Simulation summary

We ran r2SCAN on an extra calcium atom in sp² amorphous BN (0 charge state, average over supercells) (remark: the glass is a bond-switching model; the guest binds to a flaw of the glass in some cells) and found that its Bader charge of Ca (at the start of migration) is 1.57 e, its net spin moment (at the start of migration) is 0 μB, its distance from Ca to its nearest atom (at the start of migration) is 2.34 Å and its strain energy of the glass (at the start of migration) is 1.71 eV.